First-principles data

* hexagonal AlTi2C (P63/mmc), V_Ti–P complex: r2SCAN+rVV10 on rescaled r2SCAN geometries (remark: not checked against measurements; the lone vacancy reconstructs, with one Al atom moved from its own site to a site of Ti) log10 of the vacancies per host atom needed to trap half of the P (100 °C) -40.7, log10 of the vacancies per host atom needed to trap half of the P (400 °C) -23.1, log10 of the vacancies per host atom needed to trap half of the P (800 °C) -14.9
* orthorhombic titanium disilicide (Cmcm), V_Si–P complex, energetically preferred site on the Si sublattice: r2SCAN (remark: not checked against measurements; the lowest interstitial has a host atom off its site, which may take a high barrier to reach; in the undisturbed crystal it would dissolve less, bind to vacancies more strongly and perhaps move faster) log10 of the vacancies per host atom needed to trap half of the P (100 °C) -70.5, log10 of the vacancies per host atom needed to trap half of the P (400 °C) -39.0, log10 of the vacancies per host atom needed to trap half of the P (800 °C) -24.4
* tetragonal AlTiN2 (I41/amd), V_Ti–P complex: r2SCAN (remark: not checked against measurements; the small cell strains the interstitial, raising its energy; the lone vacancy reconstructs, with one Al atom moved from its own site to a site of Ti) log10 of the vacancies per host atom needed to trap half of the P (100 °C) -47.5, log10 of the vacancies per host atom needed to trap half of the P (400 °C) -26.5, log10 of the vacancies per host atom needed to trap half of the P (800 °C) -16.8
* TiSi (Pnma), P trapped at a vacancy of Ti: PBEsol on rescaled r2SCAN geometries (remark: not checked against measurements) log10 of the vacancies per host atom needed to trap half of the P (100 °C) -40.3, log10 of the vacancies per host atom needed to trap half of the P (400 °C) -22.5, log10 of the vacancies per host atom needed to trap half of the P (800 °C) -14.3